When MnNi2Al(110) (space group No. 225) (6.1 Å thick film) is calculated with DFT (LDA) (remark: doubtful: it includes the strain energy of another functional's geometry), the γ_surf is 2.39 J m⁻².
When Sc2GeSiO7 (space group No. 8) is calculated with SevenNet-0+D3(BJ) (machine-learned potential), the formation energy from the elements is -2.95 eV atom⁻¹.
When an As(Ge) center (next to 1 Si and 3 Sn) in Sn2SiGe3 (space group No. 156) (1/12 substitution) is calculated with DFT (LDA), the electronic DOS in a window of about ±0.4 eV centered on the Fermi energy is 0.142 states/eV per atom.
We ran optB88-vdW on a W(Mo)× center in WMoSi4 (space group No. 67) (simulation box of 36 atoms) and found that its electronic DOS in a window of about ±0.4 eV centered on the Fermi energy is 0.123 states/eV per atom.
We ran DFT (PBE) on LiCuClBr(11-20) (space group No. 156) (7.8 Å thick film) (remark: doubtful: it includes the strain energy of another functional's geometry) and found that its γ_surf is 0.04 J m⁻².
We ran DFT (PBEsol) on Hg4TiGeSe8 (space group No. 5) and found that its calculated bandgap is 0.69 eV.
When In2AsP(11-20) (space group No. 156) (4.2 Å thick film) is calculated with DFT (LDA), the calculated bandgap is 1.78 eV.
When a (001) film of ThGe2 (about 10 Å thick, with Hf for the outermost Th) is calculated with DFT (r2SCAN), the workfunction is 4.32 eV.
When a freestanding sheet of MoSn2S6 (space group No. 148) (1L) is calculated with rev-vdW-DF2, the workfunction is 6.23 eV.
When Sb substituting for Si (next to 4 Pd and 4 Pt) in Pt2Pd2GeSi (space group Cm) (1 in 6) is calculated with DFT (PBEsol), the lattice parameter a is 7.325 Å, the lattice constant b is 3.953 Å, the c-axis lattice parameter is 13.35 Å, the mean dopant-site bond length (CN = 8) is 2.637 Å and the relative change in volume per atom is 2.151 %.
When GaAl3Sb4 (space group No. 115) is calculated with DFT (LDA), the lattice parameter a is 4.328 Å and the c-axis lattice parameter is 12.20 Å.
We ran MACE-MPA-0 (machine-learned potential) on ilmenite-type ZnGeO3 (space group R-3) and found that its formation energy from the elements is -1.70 eV atom⁻¹.
When SnW3S4Se4 (space group No. 187) is calculated with rVV10, the mass density is 7.307 g cm⁻³, the average nearest-neighbor distance is 2.643 Å, the lattice parameter a is 3.264 Å, the c-axis lattice parameter is 27.44 Å, the average distance between W and its 6 nearest neighbours is 2.487 Å and the average distance between Sn and its 6 nearest neighbours is 3.113 Å.
We ran WC on an In(Al) center in W3AlC2 (space group No. 194) (16.7% In-doped) and found that its electronic DOS in a window of about ±0.4 eV centered on the Fermi energy is 0.599 states/eV per atom.
When a neutral Cu interstitial in W3MoS8 (space group P-6m2) (48-atom cell, from the pure elements) is calculated with vdW-DF-cx (remark: doubtful: it includes the strain energy of another functional's geometry), the E_form is 2.08 eV.
We ran DFT (LDA) on PdNiSi2 (space group No. 26) and found that its electronic DOS in a window of about ±0.4 eV centered on the Fermi energy is 0.286 states/eV per atom.